Simulation summary

Crystal  Space group  System  Method  Remark  Result
Ga3SiCN3  #6  -  HSE06+D3  -  magnetization M 0.0 μ_B/atom
intermetallic PtAl5  #140  -  DFT-r2SCAN  -  volume per atom 17 Å3/atom
Ti2GeSi3  C2221  -  DFT-r2SCAN  -  D_calc 4.84 g/cm^3; E_compound − E_competing phases 65 meV/atom; crystal binding energy relative to isolated atoms 5.01 eV/atom; electronic DOS g(E_F) 0.36 per eV per atom
MnFeB3  Cmcm  (151) surface  DFT-r2SCAN  -  E_surf 2.1 J m⁻²
intermetallic MnPtAl  #194  -  DFT-r2SCAN  -  site magnetic moment (max.) 3.96 Bohr magnetons; magnetic polarization J 1.05 T; absolute DOS spin polarization at E_F 1 %; energy by which FM order is favored over the best competing order 5 meV per magnetic atom
LaRh5As2 (lanthanum rhodium arsenide)  #71  -  DFT-r2SCAN  -  electrical resistivity due to phonon scattering at 300 K in the direction of highest conductivity (r²SCAN plus any spin-orbit coupling correction) 26.54 μΩ cm
RbFeMo2O8 (rubidium iron molybdenum oxide)  #164  -  r²SCAN+U  -  E_f -2.0 eV/atom
TlScMo2O8  P-3m1  -  r²SCAN+rVV10  -  magnetization M 0.0 μ_B/atom
CuMg2CoN2 (copper magnesium cobalt nitride)  #47  -  DFT-HSE06  -  theoretical band gap 0.0 eV
ScTi4N6 (scandium titanium nitride)  #63  -  DFT-r2SCAN  -  bulk modulus B 245 GPa
Sc3SnN2 (scandium tin nitride)  #194  (20-23)-oriented surface  DFT-r2SCAN  -  E_surf 1.5 J m⁻²
SrZnSe2  P-4m2  (111) surface  r²SCAN+rVV10  -  ionization energy 4.2 eV
Sc4S3 (scandium sulfide)  #65  -  r²SCAN, for the best-conducting or the mean polarisation  above a zero of ε1 at 3.26 eV that is too damped to count  lowest plasmon energy ħω_p (highest-conductivity or averaged polarization) 13.07 eV
intermetallic TiFe7  #229  -  DFT-r2SCAN  -  E_f -0.1 eV/atom
Mg5OS4  #119  -  Boltzmann equation in r²SCAN  -  off-diagonal share of the lattice thermal conductivity at 300 K from r2SCAN Boltzmann transport 3.23 %; ratio of the largest to the smallest principal lattice thermal conductivity at 300 K calculated with r2SCAN 2.15; minimum over directions of the r2SCAN lattice thermal conductivity (LTC) at 300 K 5.30 W/(m·K); mean relative phonon linewidth at 300 K (r2SCAN) 1.2 %; r2SCAN BTE lattice thermal conductivity at 300 K, averaged over x, y and z 9.37 W/(m·K)
CuGa2AsSe2  #119  -  DFT-HSE06  -  HSE06 BTE lattice thermal conductivity κ_L in the best-conducting direction at 300 K 9.78 W/(m·K)